crystal  space group  case  method  remark  result  measured
Mo₄SiCN₂  Pmm2, #25  -  rev-vdW-DF2  -  computed band gap 0.00 eV  -
Al₃CoTa₂  R3̄m, #166  -  BEEF-vdW  -  density of states within about 0.2 eV of the Fermi level 0.820 states/eV per atom; shear modulus (Hill average) 115.3 GPa; Young's modulus (Hill average) 283.6 GPa; elastic constant C11 317.4 GPa; elastic constant C12 90.33 GPa; elastic constant C13 104.0 GPa  -
Hg4S2SeTe  Cm  -  Stillinger-Weber (force field)  without LO-TO splitting  highest zone-center phonon 333 cm-1  -
Sr₃Si₅  P6̄2m, #189  -  DFT (PBEsol)  -  formation energy -0.42 eV/atom  -
Cd₂RbCsP₂  P4mm, #99  biaxially strained by -0.8% in the (001) plane  rev-vdW-DF2  -  volume 28.8 Å³/atom  -
Co₄RhNb  F4̄3m, #216  -  DFT (PBEsol)  -  bulk modulus 240 GPa  -
InAl2GaP2Sb2  Pm  -  HISS  -  computed band gap 1.12 eV  -
BiPtZr₆Sb  P6̄, #174  -  SevenNet-l3i5 (machine-learned potential)  -  volume 22.6 Å³/atom  -
TlKSe₃  Cmc2₁, #36  -  PET-OMAD-S (machine-learned potential)  -  shear modulus (Hill average) 9.91 GPa; Young's modulus (Hill average) 25.73 GPa; Poisson's ratio (Hill average) 0.299; longitudinal speed of sound in a polycrystal 2.461 km/s; transverse speed of sound in a polycrystal 1.319 km/s; elastic Debye temperature 144.4 K  -
2H-lead iodide  -  -  HSEsol  -  computed band gap 2.83 eV  band gap 2.32 eV (298 K, direct)
SnNi₃  I4/mmm, #139  (110) biaxial strain, ε_∥ = -3%, ε_⊥ = 0  rev-vdW-DF2  -  density of states within about 0.2 eV of the Fermi level 0.563 states/eV per atom; mean Fermi velocity 4.501 10⁵ m/s  -
CaSb2S3O  Cm  -  DFT (PBEsol)  -  lowest optical phonon at the zone centre (negative if imaginary) -78.83 cm⁻¹; mean electronic relative permittivity 7.477; long-wavelength refractive index (mean over directions) 2.734  -